DFT results

| crystal | system | functional | remark | result |
|---|---|---|---|---|
| interstitial Zn near the interface of amorphous HfO2 on amorphous In3GaZn2O8 | 2.7 Å into the amorphous In3GaZn2O8 from interface 2, bonded to 4 O at charge +2, Fermi level at the VBM of amorphous In3GaZn2O8, against hcp Zn | r²SCAN | one site in one model; includes a wider rearrangement of the stack; the defect moves or rebonds away from this site; not checked against measurements | formation energy (charge +2) -3.47 eV |
| Mn-doped SiGe (F-43m, 6.25% of Ge sites substituted, 1.5×10²¹ cm⁻³) | chemically ordered alloy, periodic neutral impurities, r2SCAN lattice of the undoped host, spin-orbit coupling neglected | TASK on r2SCAN geometries | not checked against measurements; its carriers are neither clearly free nor bound; the valence band edge is ill-defined | mean energy of the minority-spin Mn d level in the conduction band (above the valence band edge) 2.04 eV; bottom of the minority-spin Mn d level in the conduction band (above the valence band edge) 0.93 eV; top of the minority-spin Mn d level in the conduction band (above the valence band edge) 3.76 eV; filling of the minority-spin Mn d level in the conduction band 0.0 %; share on Mn of the minority-spin Mn d level in the conduction band 51 % |
| H-terminated Ge(100)-(2×1) (one H per dimer atom) | recoil ejection of GeH from the surface, kick 25° from the outward normal at a random open azimuth to GeH as a whole, 3 Ge-Ge bonds to the surface, Ge 1.45 Å below the highest atom, 1.28 nm² cell at 0 K, one trajectory at 7.703 eV recoil | r2SCAN molecular dynamics | - | force pulling the GeH back (at 13.2 fs) 3.03 eV/Å; force pulling the GeH back (at 28.33 fs) 3.80 eV/Å; force pulling the GeH back (at 45.68 fs) 2.03 eV/Å; force pulling the GeH back (at 69.37 fs) 1.49 eV/Å; force pulling the GeH back (at 99.1 fs) 0.49 eV/Å; force pulling the GeH back (at 134.16 fs) 0.38 eV/Å |
| OH-terminated amorphous SiO₂ (4.1 OH nm⁻²) | band of the bend of OH bonded to Si (mixed with the Si-O stretch of OH bonded to Si; the lower in wavenumber of 2 such; 3 modes per cell) at the reacting site after the step O-H* + HfCl4 → O-HfCl3* + HCl, slab model with a cell area of 1.5 nm² | rev-vdW-DF2 | such values missed their lab check in r2SCAN+rVV10; one small patch, and a learned potential made the glass; the product may have lower forms | harmonic wavenumber (intensity-weighted mean) 864 cm-1 |